Calculations on CsRbAgNbS4 in C2/c, No. 15 with r2SCAN+rVV10 yield an energy of the next band above the CBM at the same k-point, relative to the CBM of 0.09 eV, a smallest separation ΔE_min to the next band for near-edge hole states of 0.00 eV, a mh* along the lightest direction of 0.91 m0, a hole effective mass in the heaviest direction of 29.02 m0, an abs(Ev↑ − Ev↓) of 0.00 eV and an energy separation between the highest and second-highest valence bands at the VBM k-point of 0.09 eV.